Simulation summary

We ran PET-OMat-S (machine-learned potential) on Fe₄CoPdNi₂ (I4mm, #107) (remark: without LO-TO splitting) and found that its highest Γ-point phonon frequency is 268 1/cm. When the RuPt(1 1 0) surface (P4/mmm, #123) (thickness t = 7.6 Å) is calculated with PBEsol, the WF is 5.46 eV. We ran PET-OMAD-S (machine-learned potential) on Ta₄Mo₃Ir (Pmmm, #47) and found that its bulk modulus B is 234 GPa. We ran MS-PBEl on U₂Pt₂In (P4/mbm, #127) (remark: not the ground state) and found that its D(E) averaged from about 0.2 eV below to about 0.2 eV above EF is 2.238 states/eV per atom, its spin polarization near the Fermi level is 65.26 % and its maximum local spin moment is 1.756 μ_B. When the point defect Pb_Na in NaLiS (P4/nmm, #129) (Pb doping level: 25%) is calculated with MGGAC, the cell spin magnetic moment is 0.992 μ_B and the maximum local spin moment is 0.331 μ_B. When the neutral point defect v_H in LiH₃N₃C₃O₃Cl (R3m, #160) (28 atoms per supercell) is calculated with PBE0 (remark: doubtful), the calculated widest band gap in the vicinity of the Fermi level is 3.336 eV. When La substituting for Lu in M-type LuTaO4 (C2/c) (1 in 4) is calculated with mTASK, the calculated widest band gap in the vicinity of the Fermi level is 5.470 eV and the calculated occupied-unoccupied gap is 5.470 eV. When NbFe₄B₂ (Cmmm, #65) is calculated with r²SCAN, the calculated band gap is 0.00 eV. We ran PET-OMat-S (machine-learned potential) on Ti₂WGe₂ (P4/mbm, #127) and found that its Voigt–Reuss–Hill shear modulus is 92.26 GPa, its VRH Young's modulus is 233.2 GPa, its second-order elastic constant C11 is 288.9 GPa, its second-order elastic constant C12 is 162.4 GPa, its second-order elastic constant C13 is 94.73 GPa and its second-order elastic constant C33 is 229.8 GPa. We ran TM on PbN3Br (P21/m) and found that its average electron effective mass is 1.07 mₑ. We ran LDA on rock-salt YSe (Fm-3m) and found that its D(E) averaged from about 0.2 eV below to about 0.2 eV above EF is 0.500 states/eV per atom and its average vF is 8.435 10⁵ m/s. We ran r²SCAN on the NiAgSe₃(0 1 0) surface (C2/m, #12) (thickness t = 11.6 Å) and found that its D(E) averaged from about 0.2 eV below to about 0.2 eV above EF is 0.670 states/eV per atom. When the Rh₅Cu(0 1 0) surface (C2/m, #12) (thickness t = 3.8 Å) is calculated with PBEsol, the WF is 5.20 eV. When the (11-20) surface of Ru2CoNi2Al3 (R3m) (6.1 Å film) is calculated with BLYP, the total magnetic moment per atom is 0.35 μB/atom. We ran PET-OMat-S (machine-learned potential) on the (10-10) surface of MgCuP (P-62m) (10.9 Å film) and found that its surface energy σ is 1.00 J m-2. When the point defect Mo_V (next to 8 V) in V₇Co (Im3̄m, #229) (1 out of 28) is calculated with r²SCAN, the lattice constant a is 5.888 Å, the mean dopant-site bond length (CN = 8) is 2.561 Å and the per-atom volume change ΔV/V0 is 0.586 %. When SrYAgSTe₂ (Cmcm, #63) is calculated with r²SCAN, the lattice constant a is 4.361 Å, the unit-cell edge length b is 14.53 Å and the unit-cell edge length c is 10.63 Å. We ran r²SCAN on the LaIr₄B₄(0 0 1) surface (P4₂/n, #86) (thickness t = 7.9 Å) and found that its mean nearest-neighbour distance is 2.101 Å, its vertical distance between the film's topmost and bottommost nuclei is 6.353 Å and its minimum distance between any two atoms is 1.864 Å. When the point defect Hg_Ga in InGa₂AlP₄ (P4̄2m, #111) (1 out of 8) is calculated with r²SCAN+rVV10 (remark: doubtful: it includes the strain energy of another functional's geometry), the substitution energy E_sub is 2.05 eV. When the point defect Bi_Sn (9-fold site) in La₁₀Sn₄O₃ (I4/mmm, #139) (1 out of 8) is calculated with PET-MAD-S 1.6 (machine-learned potential), the substitution energy E_sub is -0.38 eV. We ran r²SCAN on the MnAu₅Cu₆(0 0 1) surface (Immm, #71) (thickness t = 5.9 Å) and found that its WF is 4.91 eV. When the point defect Ir_Si in Hf₃Si₂ (P4/mbm, #127) (1 out of 12) is calculated with HSE06 (remark: doubtful: it includes the strain energy of another functional's geometry), the substitution energy E_sub is 0.75 eV. When the ScCuOS(1 0 1) surface (P4/nmm, #129) (thickness t = 13.2 Å) is calculated with sX-LDA (remark: doubtful: it includes the strain energy of another functional's geometry), the surface energy σ is 0.62 J m-2. When a vanadium atom occupying a mercury lattice site (site 5 of 7) in Hg₇Se₂Te₅ (P1, #1) (1 out of 14) is calculated with HSE06 (remark: doubtful: it includes the strain energy of another functional's geometry), the substitution energy E_sub is -0.94 eV.